When the (001) surface of CoCu2 [I4/mmm] (22.5 Å film) is calculated with DFT-PBE, the net magnetic moment μ is 0.55 μ_B/atom.
We ran DFT-PBEsol on the (112̄0) surface of AgCrS₂ (silver chromium disulfide) [R3m, no. 160] (5.2 Å thick film) and found that its net magnetic moment μ is 0.75 μ_B/atom.
We ran DFT-PBEsol on the (110) surface of alpha-iron (9.8 Å thick film) and found that its net magnetic moment μ is 2.26 μ_B/atom.
When the (110) surface of TiMnGa2 [Pmmm] (8.8 Å film) is calculated with DFT-PBE (remark: doubtful), the net magnetic moment μ is 0.54 μ_B/atom.
We ran HSEsol on a 2D form of VTaTe₄ [P2/m, no. 10] (1L nanosheet) and found that its net magnetic moment μ is 0.29 μ_B/atom.
When Co₃Ag [Pm3̄m, no. 221] is calculated with DFT-PBEsol, the net magnetic moment μ is 1.29 μ_B/atom.
When KRbMn₂F₆ [Fm3̄m, no. 225] is calculated with DFT-PBE (remark: not the ground state), the net magnetic moment μ is 1.00 μ_B/atom.
We ran vdW-DF-C09 on a (100) film of PdNi (about 13 Å thick ({111} on the underlying cubic axes), with Au for the outermost Pd) and found that its net magnetic moment μ is 0.45 μ_B/atom.
We ran DFT-PBE on the (110) surface of LiVF₄ [I4₁/a, no. 88] (6.9 Å thick film) and found that its net magnetic moment μ is 0.33 μ_B/atom.
When Fe₃InC [Pm3̄m, no. 221] is calculated with DFT-PBEsol, the net magnetic moment μ is 0.65 μ_B/atom.
When a (010)-oriented film of FeSb₂ (iron diantimonide) (roughly 10 Å in thickness, outermost Sb sites occupied by As) is calculated with DFT-PBE, the net magnetic moment μ is 0.49 μ_B/atom.
We ran DFT-PBE on the (110) surface of Ni₂MnFe [P4/mmm, no. 123] (7.4 Å thick film) (remark: doubtful) and found that its net magnetic moment μ is 1.97 μ_B/atom.